Calculated properties

Task: estimate the r²SCAN on r²SCAN+rVV10 geometries result for a vacuum-separated Hf₀.₅Zr₀.₅O₂ (001) slab containing 6 cation planes and constructed from the antipolar orthorhombic structure (space group Pbca) (indexed on a 10.0 × 5.2 × 5.1 Å cell, Hf and Zr in alternate planes, bare, doped with 1 Ti for Hf per 53 Å² cell, dopants in the second cation layer) (remark: the same calculation in r2SCAN+rVV10 missed its lab check; includes a lasting rearrangement of the host).
Answer: segregation energy from the film's middle (negative if favorable) -0.213 eV per Ti

Task: estimate the LDA on r²SCAN+rVV10 geometries result for a slab model of the monoclinic HfO₂ (1̄11) surface (P21/c, free-standing, 6 cation layers) (with 2 H2O taken up on each face, doped with 1 Ti for Hf per 44 Å² cell, dopants in the second cation layer) (remark: the same calculation in r2SCAN+rVV10 missed its lab check).
Answer: segregation energy from the film's middle (negative if favorable) -0.025 eV per Ti